Computed values

- Rh(CH3CH(CH2)CH3)Cl2 adsorbed on the Al/Rh-terminated RhAl(110) surface: rev-vdW-DF2 Bader charge on the adsorbate (net) -1.23 e, change in work function due to adsorption of one adsorbate per 1.01 nm² -0.21 eV, highest-frequency harmonic mode of the adsorbate 3035 cm⁻¹
- SiI2N(CH3)2(ads) → N(CH3)2(ads) + SiI2(ads) on TiSi(210) (Si termination, cell axes b < c < a): harmonic transition-state theory on RPBE//rev-vdW-DF2 (remark: the barrier may be too low, as DFT didn't follow the whole path) base-10 logarithm of the forward reaction rate constant in s⁻¹ at 200 °C -3.2, base-10 logarithm of the forward reaction rate constant in s⁻¹ at 300 °C -0.6, base-10 logarithm of the forward reaction rate constant in s⁻¹ at 400 °C 1.3
- bare (100) face of TiN, reaction MoOF4 → MoOF3* + F* at a full inhibitor layer of aniline (bound by aniline → C6H6N* + ½ H2; 4.5 per nm²), less one molecule per cell,, lateral cell area 1.78 nm², under 10 Pa of gas: transition-state theory on r2SCAN+rVV10 (remark: not checked against measurements; from a constrained structure, not a true saddle; with estimated vibrations) log10(r_net / s⁻¹) per site at 250 °C, competing reactions neglected 4.2, log10(r_net / s⁻¹) per site at 400 °C, competing reactions neglected 4.2, log10(r_net / s⁻¹) per site at 550 °C, competing reactions neglected 4.1
- CaTiO3 (perovskite, 8 f.u.) with Y-for-Ti substitution (×1) and interstitial H (×1), lowest-energy configuration found, zero stress, space group P1, pseudocubic axes a ≤ b ≤ c, single-domain response at 0 K and constant strain: r2SCAN+rVV10 with PBEsol's Born charges and ε∞ (remark: this method missed its lab check; seems to include a switch that may be irreversible; the cell is polar, so this may be a frozen ferroelectric's response; r2SCAN+rVV10 overestimates undoped CaTiO3's permittivity) dielectric constant along b between fields of ±1 MV/cm 134, induced polarisation along the b axis at 1 MV/cm, in the stiffer sense 6.80 μC/cm², energy storage density at 1 MV/cm along b, in the stiffer direction 2.97 J/cm³, ΔPb from 0 to 1 MV/cm (E ∥ b, softer sense) 16.74 μC/cm², ESD at 1 MV/cm along b (softer bias polarity) 3.54 J/cm³
- B in place of one Co atom 1.9 Å below the ferromagnetic Co(0001) surface: rev-vdW-DF2 (remark: this method missed its lab check on pure metals) substitution energy of B for Co (B referenced to gas-phase BH3 minus 3/2 H2, Co to ferromagnetic bulk Co) -0.09 eV, E_seg (vs. equivalent site 4.0 Å deep, negative when this site is preferred) 0.06 eV
- amorphous form of Ga2O3, O atom (neighbours Ga at 1.85 Å (which has 4 O), Ga at 1.88 Å (5 O), Ga at 2.12 Å (6 O); 2.18 Å from the defect) at an O vacancy (charge +1; the missing O was bonded to 4 Ga; nearest metals Ga at 1.7 Å, Ga at 2.1 Å, Ga at 2.2 Å, Ga at 2.3 Å and Ga at 3.3 Å): HSE06 on r2SCAN geometries (remark: a learned potential made the glass; this form is never the stable one in HSE06) s-channel spin population in the atom's projector augmented-wave sphere 0.008 electrons, p-electron spin moment of the atom within its PAW sphere 0.055 electrons
- gas-phase dissociative ionization e⁻ + PH2(OiPr) → PH2⁺ + OiPr + 2 e⁻: ωB97M-V//ωB97X-D3(BJ) (remark: not checked against measurements) thermochemical reaction threshold ΔE(0 K) 13.11 eV
- tetragonal (P42/nmc) Hf0.5Zr0.5O2 with Ti on 6.25% of the cation sites, clamped to the polar phase's (001) plane at +1% biaxial strain, in its own lowest orientation, one quasi-random Hf15Zr15Ti2O64 cell: r2SCAN+rVV10 (remark: not checked against measurements; the tetragonal cell is distorted, and is tetragonal only on average) average high-frequency dielectric constant ε∞ 4.91
- amorphous indium gallium zinc oxide with an atomic ratio of In:Ga:Zn = 2:1:2, O atom (bonded to 1 In and 3 Zn at 1.95 to 2.40 Å), defect-free, melt-quenched sample 2: HSE06 on r2SCAN geometries (remark: such values missed their lab check; a learned potential made the glass) ¹⁷O NMR quadrupolar coupling parameter C_Q 2.66 MHz
- organosilicate glass (SiCOH) with CH3/Si = 1 (Si22C22O33H66 model), reaction Si-CH3 + H2O → Si-OH + CH4 of one molecule with one Si-CH3 bond, attack at the Si of one SiO3C1 unit, 1.84 Å bond picked for low saddle-point energy, leaving C attached to 3 H and 1 Si at 111°, 111° and 112° to this bond: transition-state theory on r2SCAN+rVV10 (remark: not checked against measurements; the glass is a bond-switching model; no tunnelling or back reaction) log₁₀ A (pre-exponential factor A in s⁻¹, with zero-point correction, 900 °C) 12.2
- interstitial H near the interfaces of the ZrO2/SiO2 stack on Si(001), depth 6.5 Å in Si at interface 1 (top (001) Si face against SiO2), bonded to 2 Si in charge state +1 and to 1 Si in charge state -1: HSE (remark: one site in one model; its depth differs with its charge; this method missed its lab check) U_eff (q = 0) -0.23 eV
- substitutional Lu on the Ga site at the 180° domain wall lying in the (10-10) plane of wurtzite GaN, zigzag inversion domain boundary (IDB*), charge state q = 0, one defect per 99 Å² of wall: r2SCAN on r2SCAN+rVV10 geometries (remark: not checked against measurements) domain-wall binding energy of the defect (positive = bound) 0.086 eV, absolute energy difference between the two domains 0.000 eV
- InSe(1L)/Al2Te3(1L) stack (polar Al2Te3, α-In2Se3 prototype), (1×1)/(1×1) heterostructure, polar layer lattice-matched by strain and polarized away from the InSe on its six-coordinate side: rev-vdW-DF2 (remark: not checked against measurements) calculated band gap Eg 0.79 eV
- appearance of Br⁺ from gaseous CoCl2Br under electron impact (co-products: CoCl2 + 2 e⁻): CCSD(T)//ωB97X-D3(BJ) (remark: not checked against measurements; some of this molecule's thresholds have a large triples correction) thermochemical reaction threshold ΔE(0 K) 12.95 eV
- amorphous indium gallium zinc oxide with an atomic ratio of In:Ga:Zn = 5:1:3, O atom (bonded to 2 In and 2 Zn; 3.82 Å from the defect) at an O vacancy (charge +2; the missing O was bonded to 1 Ga and 2 Zn; nearest metals Zn at 2.4 Å, Zn at 2.5 Å, Ga at 2.7 Å, In at 2.9 Å and Ga at 3.4 Å): HSE06 on r2SCAN geometries (remark: such values missed their lab check; a learned potential made the glass; the sign means little, as η is near 1) ¹⁷O NMR quadrupolar coupling parameter C_Q -3.30 MHz
- InP, Pt_In defect, net charge -1 e: HSE06 (partly with r2SCAN force constants) + T-matrix (remark: not checked against measurements; the defect's scattering is probably a little low; a weak resonance can come from the cell's size; rough, as its electronic state depends on the k-points; the force constants are rough) resonance frequency for phonon scattering 1.3 THz
- the gas-phase ligand exchange BCl3 + Al(C2H5)3 → BCl2CH2CH3 + Al(C2H5)2Cl: PBE0-D3(BJ)//ωB97X-D3(BJ) (remark: not checked against measurements) ΔHr(T = 298 K) -124.8 kJ mol⁻¹
- gas-phase reaction BBr3 + HF → BFBr2 + HBr: ωB97M(2)//PBE0-D3(BJ) 298 K reaction enthalpy -66.1 kJ mol⁻¹
- one Ir atom on free-standing pristine hexagonal bilayer SiO2: rev-vdW-DF2 on r2SCAN+rVV10 geometries (remark: not checked against measurements; the top is a crossing of two electronic states; assumes that the spin changes freely) out-of-plane migration barrier through the layer, starting at the deepest site 1.62 eV
- RuO4 adsorbed on the bare (0001) facet of Ru, coverage 0.99 × 10¹⁴ cm⁻², molecular state: r2SCAN+rVV10 (remark: partly dissociated, with a bond stretched by over 18%; at best metastable, as a reacted form is lower in r2SCAN+rVV10) shortest Ru(ads)–Ru(surf) bond 2.41 Å, minimum O-Ru distance between adsorbate O and surface Ru 2.03 Å, largest Δd(Ru-O) on adsorption 0.445 Å
- lone Cu adatom on the Ni-alloyed Mo(110) surface, with Ni in 25% of top-layer sites: GGA-PBEsol (remark: the same calculation in r2SCAN+rVV10 missed its lab check on metal adatoms; the added element's arrangement is assumed) atomic adsorption energy with respect to the isolated atom (negative means binding) -3.895 eV
- threefold-coordinated Si atom (C_3≡Si•) near the interface of SiO2 on polar 4H-SiC faces, 0.8 Å into the 4H-SiC from interface 1, the Si face, (0001), of 4H-SiC against SiO2, total charge 0, reaction: Si-H + HCl → Si-Cl + H2: HSE06 + transition-state theory with a kT/h prefactor (remark: one path at one site in one model; not checked against measurements) order of magnitude, log10(k/s⁻¹), of the forward rate with zero-point vibrational energy correction at 125 °C -6.0, order of magnitude, log10(k/s⁻¹), of the forward rate with zero-point vibrational energy correction at 400 °C 2.0, log10 of the ZPE-corrected reverse rate constant in s⁻¹ at 125 °C -4.0, log10 of the ZPE-corrected reverse rate constant in s⁻¹ at 400 °C 3.2
- t-phase HfO2 (P42/nmc) with 6.25% Sc (cation-site basis) and 1.56% compensating O vacancies (O-site basis), Hf30Sc2O63 SQS supercell, one configuration, matched to the polar phase's (111) plane at 0% biaxial strain, own lowest-energy orientation: r2SCAN+rVV10 (remark: the tetragonal cell is distorted, and is tetragonal only on average) mean Bader net atomic charge on scandium 2.12 e, mean Bader net atomic charge on hafnium 2.73 e, mean Bader net atomic charge on oxygen -1.37 e
- amorphous form of InGaZnO4, Zn atom (bonded to 4 O; to 5 O without the defect; 2.42 Å from the defect) at an O vacancy holding one H (charge -1; as H on metal; the missing O was bonded to 1 In, 2 Ga and 1 Zn; nearest metals Ga at 1.8 Å, Ga at 2.1 Å, In at 2.3 Å, Zn at 2.4 Å and In at 3.7 Å): LAK on r2SCAN geometries (remark: such values missed their lab check; a learned potential made the glass; metals trap two of the electrons, and in HSE06 such forms are almost never as stable as charge +1) nuclear quadrupole coupling constant C_Q of ⁶⁷Zn 21.3 MHz